W4S3Se5 [P3m1] (+0.75% uniaxial strain along [0001]) was studied in HSE06@PBE, where its theoretical band gap equals 1.20 eV.
ZnTe [P63mc] was studied in PBE+D3(BJ), where its theoretical band gap equals 1.40 eV. As measured, ZnTe (F-43m) has a band gap of 2.28 eV (298 K).
rock-salt BaS [Fm-3m] was studied in HSE06@PBE, where its theoretical band gap equals 3.12 eV. Experimentally, BaS (Fm-3m) has a band gap of 3.78 eV (rock salt, indirect).
V6CN5 [P2/m] was studied in SCAN, where its theoretical band gap equals 0.00 eV.